Computed values

With ωB97X-D3(BJ), we obtain for gaseous ZrEtCl3⁺ (doublet, cation of: trichloro(ethyl)zirconium) a Hirshfeld charge on the Zr atom of 0.74 e, a Hirshfeld charge on the ethyl ligand of 0.45 e, a Hirshfeld charge on each Cl atom of -0.06 e, a Hirshfeld spin population on the Zr atom of 0.18, a Hirshfeld spin population on the ethyl ligand of 0.79 and a Hirshfeld spin population on each Cl atom of 0.01.

Calculations on gaseous ZrCl3(StBu) (name: (tert-butanethiolato)trichlorozirconium) with ωB97X-D3(BJ) yield a Hirshfeld charge on the Zr atom of 0.56 e, a least positive Hirshfeld charge on one Cl atom of -0.19 e, a most positive Hirshfeld charge on one Cl atom of -0.16 e and a Hirshfeld charge on the tert-butanethiolato ligand of -0.03 e.

With ωB97X-D3(BJ), we obtain for gaseous Zr(OtBu)2 (name: bis(tert-butoxo)zirconium) a Hirshfeld charge on the Zr atom of 0.33 e and a Hirshfeld charge on each tert-butoxo ligand of -0.17 e.

Calculations on gaseous ZrCpBr3⁻ (doublet, anion of: tribromo(cyclopentadienyl)zirconium) with ωB97X-D3(BJ) yield a Hirshfeld charge on the Zr atom of 0.32 e, a Hirshfeld charge on the cyclopentadienyl ligand of -0.27 e, a least positive Hirshfeld charge on one Br atom of -0.36 e, a most positive Hirshfeld charge on one Br atom of -0.33 e, a Hirshfeld spin population on the Zr atom of 0.66 and a Hirshfeld spin population on the cyclopentadienyl ligand of 0.18.

Calculations on gaseous Zr(OMe)3(SMe)⁻ (doublet, anion of: (methanethiolato)trimethoxozirconium) with ωB97X-D3(BJ) (remark: the ion is at best metastable) yield a Hirshfeld charge on the Zr atom of 0.46 e, a Hirshfeld charge on each methoxo ligand of -0.35 e, a Hirshfeld charge on the methanethiolato ligand of -0.40 e, a Hirshfeld spin population on the Zr atom of 0.86, a Hirshfeld spin population on each methoxo ligand of 0.04 and a Hirshfeld spin population on the methanethiolato ligand of 0.04.

Calculations on gaseous ZrCl3(NMe2) (name: trichloro(dimethylamido)zirconium) with ωB97X-D3(BJ) yield a Hirshfeld charge on the Zr atom of 0.63 e, a least positive Hirshfeld charge on one Cl atom of -0.21 e, a most positive Hirshfeld charge on one Cl atom of -0.19 e and a Hirshfeld charge on the dimethylamido ligand of -0.01 e.

Calculations on gaseous ZrF4(C2H4) (name: (ethylene)tetrafluorozirconium) with ωB97X-D3(BJ) yield a Hirshfeld charge on the Zr atom of 0.93 e, a Hirshfeld charge on each F atom of -0.27 e and a Hirshfeld charge on the ethylene ligand of 0.15 e.

Calculations on gaseous ZrClBr⁺ (doublet, cation of: bromochlorozirconium) with ωB97X-D3(BJ) yield a Hirshfeld charge on the Zr atom of 1.02 e, a Hirshfeld charge on the Cl atom of -0.04 e, a Hirshfeld charge on the Br atom of 0.02 e, a Hirshfeld spin population on the Zr atom of 0.98, a Hirshfeld spin population on the Cl atom of 0.01 and a Hirshfeld spin population on the Br atom of 0.01.